Calculations on CaLaN4 (#123) with r²SCAN+rVV10 yield a shear modulus of 40 GPa and a Young's modulus of 107 GPa.
Calculations on Ga7AlSb8 (#216) with G0W0 with spin-orbit coupling yield a calculated band gap of 0.7 eV.